Simulation summary

[r2SCAN] Si (Fd-3m), Ir substituting for Si at the interstitial-type Frank partial, Burgers vector 1/3⟨111⟩, line along ⟨110⟩, fault plane (111), core structure: 5/7 ring, with every atom fourfold, one defect per 15.4 Å of line (remark: this method missed its lab check): Eb to the dislocation (Eb > 0 attractive), EF − E_VBM = 0.16 eV = 0.84 eV, Eb to the dislocation (Eb > 0 attractive), EF − E_VBM = 0.42 eV = 1.16 eV
[dielectric-dependent r2SCAN hybrid on r2SCAN geometries] AsGa (F-43m), zinc on the gallium sublattice at the Ga core of an undissociated 60° perfect dislocation, Burgers vector 1/2⟨110⟩, line along ⟨110⟩, glide plane (111), core structure: glide set, with a 5/7 ring and a single period, one defect per 16.0 Å of line (remark: the same calculation in r2SCAN missed its lab check in Si; includes the potential of a charged line, which depends on the cell): defect–dislocation binding energy for q = -1, positive for attraction = 0.34 eV
[dielectric-dependent r2SCAN hybrid on r2SCAN geometries] SiC (F-43m), As on Si's site at the Si core of the 90° Shockley partial, Burgers vector 1/6⟨112⟩, line along ⟨110⟩, glide plane (111), core structure: glide set, with the double-period reconstruction, one defect per 12.3 Å of line (remark: the same calculation in r2SCAN missed its lab check in Si): defect–dislocation binding energy for q = +1, positive for attraction = 0.91 eV